Simulation summary

Compound	Space group	Functional	Remark	ΔH_f [eV/atom]
NbWO5	Pmmm, #47	r2SCAN	doubtful: it includes the strain energy of another functional's geometry	-2.55